First-principles data

According to DD-r2SCAN, a Be<sub>i</sub> center in zinc-blende ZnS (in the lowest form on its migration path) (remark: not checked against measurements) has a relaxation volume (charge +2, Fermi level at the valence band top) of 17.5 Å³ and a relaxation volume (charge +2, Fermi level at the conduction band bottom) of 37.3 Å³.
According to HSE, the V<sub>O</sub>-Ca<sub>Zr</sub> complex in monoclinic ZrO<sub>2</sub> (in its lowest form at each charge) (remark: not checked against measurements) has a relaxation volume (charge -1, Fermi level at the valence band top) of 4.8 Å³ and a relaxation volume (charge -1, Fermi level at the conduction band bottom) of 5.4 Å³.
According to DD-r2SCAN, a Co<sub>Hf</sub> center in HfSiO<sub>4</sub> (space group I4<sub>1</sub>/amd, tetragonal) (in its lowest form at each charge) (remark: not checked against measurements) has a relaxation volume (charge 0) of -3.3 Å³.
According to DD-r2SCAN, the Mg<sub>Si</sub>-C<sub>Si</sub> complex in 4H-SiC (in its lowest form at each charge) (remark: not checked against measurements) has a relaxation volume (charge -1, Fermi level at the valence band top) of -2.2 Å³, a relaxation volume (charge -1, Fermi level at the conduction band bottom) of -2.7 Å³, a slope of the formation energy with tensile biaxial strain in the (001) plane (charge -1, Fermi level at the valence band top) of 80 meV/%, a slope of the formation energy with tensile strain under uniaxial stress along [100] (charge -1, Fermi level at the valence band top, minimum over orientations) of 11 meV/% and a slope of the formation energy with tensile strain under uniaxial stress along [100] (charge -1, Fermi level at the valence band top, maximum over orientations) of 58 meV/%.
According to HSE, the V<sub>O</sub>-Zr<sub>Si</sub> complex in α-quartz SiO<sub>2</sub> (space group P3<sub>2</sub>21, trigonal) (in its lowest form at each charge) (remark: not checked against measurements) has a relaxation volume (charge 0) of 18.2 Å³, a slope of the formation energy with tensile biaxial strain in the (001) plane (charge 0) of -67 meV/%, a slope of the formation energy with tensile strain under uniaxial stress along [100] (charge 0, minimum over orientations) of -66 meV/% and a slope of the formation energy with tensile strain under uniaxial stress along [100] (charge 0, maximum over orientations) of 3 meV/%.
According to r²SCAN, the H<sub>i</sub>-Mg<sub>C</sub> complex in diamond (C) (in its lowest form at each charge) has a relaxation volume (charge -1, Fermi level at the valence band top) of 13.3 Å³, a relaxation volume (charge -1, Fermi level at the conduction band bottom) of 12.4 Å³, a slope of the formation energy with tensile biaxial strain in the (001) plane (charge -1, Fermi level at the valence band top, minimum over orientations) of -676 meV/%, a slope of the formation energy with tensile biaxial strain in the (001) plane (charge -1, Fermi level at the valence band top, maximum over orientations) of -649 meV/%, a slope of the formation energy with tensile strain under uniaxial stress along [110] (charge -1, Fermi level at the valence band top, minimum over orientations) of -403 meV/% and a slope of the formation energy with tensile strain under uniaxial stress along [110] (charge -1, Fermi level at the valence band top, maximum over orientations) of -237 meV/%.
At the HSE level, the Zr<sub>In</sub>-Mg<sub>In</sub> complex in bixbyite In<sub>2</sub>O<sub>3</sub> (in its lowest form at each charge) (remark: not checked against measurements) shows a relaxation volume (charge 0) of -5.4 Å³, a slope of the formation energy with tensile biaxial strain in the (001) plane (charge 0, minimum over orientations) of 52 meV/%, a slope of the formation energy with tensile biaxial strain in the (001) plane (charge 0, maximum over orientations) of 64 meV/%, a slope of the formation energy with tensile strain under uniaxial stress along [110] (charge 0, minimum over orientations) of 13 meV/% and a slope of the formation energy with tensile strain under uniaxial stress along [110] (charge 0, maximum over orientations) of 25 meV/%.
At the HSE level, the Zn<sub>Al</sub>-Be<sub>Al</sub> complex in AlN (in its lowest form at each charge) (remark: the pair may not be bound; not checked against measurements) shows a relaxation volume (charge -2, Fermi level at the valence band top) of 0.7 Å³, a relaxation volume (charge -2, Fermi level at the conduction band bottom) of -13.3 Å³, a slope of the formation energy with tensile biaxial strain in the (001) plane (charge -2, Fermi level at the valence band top) of -217 meV/%, a slope of the formation energy with tensile strain under uniaxial stress along [100] (charge -2, Fermi level at the valence band top, minimum over orientations) of -79 meV/% and a slope of the formation energy with tensile strain under uniaxial stress along [100] (charge -2, Fermi level at the valence band top, maximum over orientations) of -76 meV/%.
At the r²SCAN level, the V<sub>Se</sub>-V<sub>Se</sub> complex in ZnSe (in its lowest form at each charge) (remark: not checked against measurements) shows a relaxation volume (charge +2, Fermi level at the valence band top) of 6.5 Å³, a relaxation volume (charge +2, Fermi level at the conduction band bottom) of 27.5 Å³, a slope of the formation energy with tensile biaxial strain in the (001) plane (charge +2, Fermi level at the valence band top, minimum over orientations) of -65 meV/%, a slope of the formation energy with tensile biaxial strain in the (001) plane (charge +2, Fermi level at the valence band top, maximum over orientations) of 19 meV/%, a slope of the formation energy with tensile strain under uniaxial stress along [110] (charge +2, Fermi level at the valence band top, minimum over orientations) of -34 meV/% and a slope of the formation energy with tensile strain under uniaxial stress along [110] (charge +2, Fermi level at the valence band top, maximum over orientations) of 46 meV/%.
At the HSE level, the P<sub>Si</sub>-B<sub>Si</sub> complex in Si<sub>2</sub>N<sub>2</sub>O (space group Cmc2<sub>1</sub>, orthorhombic) (in its lowest form at each charge) (remark: the pair may not be bound; not checked against measurements) shows a relaxation volume (charge -2, Fermi level at the valence band top) of 0.0 Å³, a relaxation volume (charge -2, Fermi level at the conduction band bottom) of -18.6 Å³, a slope of the formation energy with tensile biaxial strain in the (001) plane (charge -2, Fermi level at the valence band top) of -39 meV/% and a slope of the formation energy with tensile strain under uniaxial stress along [100] (charge -2, Fermi level at the valence band top) of 2 meV/%.
According to HSE, the Ti<sub>Si</sub>-Si<sub>N</sub> complex in beta-Si<sub>3</sub>N<sub>4</sub> (in its lowest form at each charge) (remark: the spin is unsure; not checked against measurements) has a relaxation volume (charge +2, Fermi level at the valence band top) of 3.0 Å³ and a relaxation volume (charge +2, Fermi level at the conduction band bottom) of 7.5 Å³.
According to DD-r2SCAN, Ti on Hf's site next to a vacancy of O in monoclinic HfO2 (space group P21/c) (in its lowest form at each charge) (remark: not checked against measurements) has a relaxation volume (charge 0) of -3.2 Å³.
According to DD-r2SCAN, the Y<sub>Zr</sub>-Y<sub>Zr</sub> complex in ordered Hf<sub>0.5</sub>Zr<sub>0.5</sub>O<sub>2</sub> (space group Pc, monoclinic) (an ordered alloy, in its lowest form at each charge) (remark: the pair may not be bound; not checked against measurements) has a relaxation volume (charge -2, Fermi level at the valence band top) of 14.1 Å³, a relaxation volume (charge -2, Fermi level at the conduction band bottom) of 9.8 Å³, a slope of the formation energy with tensile biaxial strain in the (001) plane (charge -2, Fermi level at the valence band top) of -238 meV/% and a slope of the formation energy with tensile strain under uniaxial stress along [100] (charge -2, Fermi level at the valence band top) of -15 meV/%.
At the GGA-PBEsol level, a Pt<sub>Co</sub> center in Co (space group Fm-3m, cubic) (remark: the same calculation in RPBE missed its lab check) shows a relaxation volume of 5.5 Å³, a slope of the formation energy with tensile biaxial strain in the (111) plane of -120 meV/% and a slope of the formation energy with tensile strain under uniaxial stress along [100] of -22 meV/%.
At the DD-r2SCAN level, the Li<sub>i</sub>-As<sub>N</sub> complex in GaN (in its lowest form at each charge) (remark: not checked against measurements) shows a relaxation volume (charge +1, Fermi level at the valence band top) of 21.6 Å³, a relaxation volume (charge +1, Fermi level at the conduction band bottom) of 27.6 Å³, a slope of the formation energy with tensile biaxial strain in the (001) plane (charge +1, Fermi level at the valence band top) of -444 meV/%, a slope of the formation energy with tensile strain under uniaxial stress along [100] (charge +1, Fermi level at the valence band top, minimum over orientations) of -152 meV/% and a slope of the formation energy with tensile strain under uniaxial stress along [100] (charge +1, Fermi level at the valence band top, maximum over orientations) of -144 meV/%.
At the HSEsol level, In on Sn's site next to In on Sn's site in rutile SnO2 (space group P42/mnm) (in its lowest form at each charge) (remark: not checked against measurements) shows a relaxation volume (charge 0) of 9.9 Å³.
At the DD-r2SCAN level, the V<sub>Ge</sub>-P<sub>Ge</sub> complex in Ge (in its lowest form at each charge) shows a relaxation volume (charge -2, Fermi level at the valence band top) of -19.9 Å³, a relaxation volume (charge -2, Fermi level at the conduction band bottom) of -35.3 Å³, a slope of the formation energy with tensile biaxial strain in the (001) plane (charge -2, Fermi level at the valence band top, minimum over orientations) of 98 meV/%, a slope of the formation energy with tensile biaxial strain in the (001) plane (charge -2, Fermi level at the valence band top, maximum over orientations) of 162 meV/%, a slope of the formation energy with tensile strain under uniaxial stress along [110] (charge -2, Fermi level at the valence band top, minimum over orientations) of 19 meV/% and a slope of the formation energy with tensile strain under uniaxial stress along [110] (charge -2, Fermi level at the valence band top, maximum over orientations) of 140 meV/%.
At the r²SCAN level, fluorine trapped by the niobium vacancy in Nb<sub>2</sub>N (space group P-31m, trigonal) (F next to 3 Nb and 3 N) (remark: rough, from a coarse k-mesh) shows a relaxation volume of -1.4 Å³.
According to r²SCAN, He migration by the interstitial mechanism in Mo3Si (space group Pm-3n) (at the highest saddle for diffusion in three dimensions, He next to 3 Mo and 1 Si) (remark: rough, from a coarse k-mesh) has a relaxation volume of 7.5 Å³.
According to DD-r2SCAN, the V<sub>Mg</sub>-Ti<sub>Mg</sub> complex in MgO (in its lowest form at each charge) (remark: not checked against measurements) has a relaxation volume (charge -2, Fermi level at the valence band top) of 8.2 Å³ and a relaxation volume (charge -2, Fermi level at the conduction band bottom) of -12.5 Å³.
According to DD-r2SCAN, the H<sub>i</sub>-V<sub>Al</sub> complex in AlAs (in its lowest form at each charge) (remark: not checked against measurements) has a relaxation volume (charge -2, Fermi level at the valence band top) of -4.0 Å³, a relaxation volume (charge -2, Fermi level at the conduction band bottom) of 1.9 Å³, a slope of the formation energy with tensile biaxial strain in the (001) plane (charge -2, Fermi level at the valence band top) of 20 meV/%, a slope of the formation energy with tensile strain under uniaxial stress along [110] (charge -2, Fermi level at the valence band top, minimum over orientations) of 2 meV/% and a slope of the formation energy with tensile strain under uniaxial stress along [110] (charge -2, Fermi level at the valence band top, maximum over orientations) of 18 meV/%.
According to r²SCAN, a Cl<sub>i</sub> center in MoSi<sub>2</sub> (space group I4/mmm, tetragonal) (another low site, Cl takes a site of Si and pushes that atom out, Cl next to 5 Mo and 5 Si, host Si displaced off the lattice sites, 0.22 Å from the nearest ideal Si site) (remark: rough, from a coarse k-mesh) has a relaxation volume of 24.9 Å³.
According to r²SCAN, an Ar<sub>i</sub> center in GaP (in the lowest form on its migration path) (remark: not checked against measurements) has a relaxation volume (charge 0) of 27.9 Å³.
According to r²SCAN, the Ca<sub>Ga</sub>-Be<sub>Ga</sub> complex in β-Ga<sub>2</sub>O<sub>3</sub> (space group C2/m, monoclinic) (in its lowest form at each charge) (remark: not checked against measurements) has a relaxation volume (charge -1, Fermi level at the valence band top) of 4.5 Å³ and a relaxation volume (charge -1, Fermi level at the conduction band bottom) of -2.7 Å³.
At the r²SCAN level, La on Al's site next to Y on Al's site in alpha-Al2O3 (space group R-3c) (in its lowest form at each charge) (remark: not checked against measurements) shows a relaxation volume (charge +1, Fermi level at the valence band top) of 29.9 Å³ and a relaxation volume (charge +1, Fermi level at the conduction band bottom) of 37.9 Å³.
At the HSE level, the V<sub>F</sub>-Y<sub>Ca</sub> complex in cubic CaF<sub>2</sub> (in its lowest form at each charge) (remark: not checked against measurements) shows a relaxation volume (charge -1, Fermi level at the valence band top) of 9.6 Å³ and a relaxation volume (charge -1, Fermi level at the conduction band bottom) of -2.6 Å³.
According to r²SCAN, B migration by the interstitial mechanism in NbSi2 (space group P6222) (at the highest saddle for diffusion within the (001) plane, B next to 2 Si and 1 Nb, host Si displaced off the lattice sites) (remark: rough, from a coarse k-mesh) has a relaxation volume of 8.5 Å³.
According to HSE, Al on Y's site next to Si on Y's site in cubic Y2O3 (space group Ia-3) (in its lowest form at each charge) (remark: not checked against measurements) has a relaxation volume (charge -1, Fermi level at the valence band top) of -7.8 Å³, a relaxation volume (charge -1, Fermi level at the conduction band bottom) of -12.4 Å³, a slope of the formation energy with tensile biaxial strain in the (001) plane (charge -1, Fermi level at the valence band top, minimum over orientations) of 44 meV/%, a slope of the formation energy with tensile biaxial strain in the (001) plane (charge -1, Fermi level at the valence band top, maximum over orientations) of 96 meV/%, a slope of the formation energy with tensile strain under uniaxial stress along [110] (charge -1, Fermi level at the valence band top, minimum over orientations) of -2 meV/% and a slope of the formation energy with tensile strain under uniaxial stress along [110] (charge -1, Fermi level at the valence band top, maximum over orientations) of 68 meV/%.
At the r²SCAN level, the S<sub>P</sub>-P<sub>In</sub> complex in InP (in its lowest form at each charge) shows a relaxation volume (charge +1, Fermi level at the valence band top) of -5.5 Å³, a relaxation volume (charge +1, Fermi level at the conduction band bottom) of 8.2 Å³, a slope of the formation energy with tensile biaxial strain in the (001) plane (charge +1, Fermi level at the valence band top) of 21 meV/%, a slope of the formation energy with tensile strain under uniaxial stress along [110] (charge +1, Fermi level at the valence band top, minimum over orientations) of -46 meV/% and a slope of the formation energy with tensile strain under uniaxial stress along [110] (charge +1, Fermi level at the valence band top, maximum over orientations) of 68 meV/%.
At the RPBE level, S on Nb's site in Nb (space group Im-3m) (remark: the same calculation in PBEsol missed its lab check) shows a relaxation volume of -3.7 Å³, a slope of the formation energy with tensile biaxial strain in the (110) plane (minimum over orientations) of -20 meV/%, a slope of the formation energy with tensile biaxial strain in the (110) plane (maximum over orientations) of 60 meV/% and a slope of the formation energy with tensile strain under uniaxial stress along [100] of 11 meV/%.
At the r²SCAN level, chlorine trapped by the zirconium vacancy in ZrSi<sub>2</sub> (space group Cmcm, orthorhombic) (Cl next to 3 Zr and 7 Si, host Si displaced off the lattice sites) (remark: rough, from a coarse k-mesh) shows a relaxation volume of 10.4 Å³.
At the r²SCAN level, a B<sub>i</sub> center in hexagonal La<sub>2</sub>O<sub>3</sub> (in the lowest form on its migration path) (remark: a rival form or path lies close; not checked against measurements) shows a relaxation volume (charge -1, Fermi level at the valence band top) of 25.0 Å³ and a relaxation volume (charge -1, Fermi level at the conduction band bottom) of 24.7 Å³.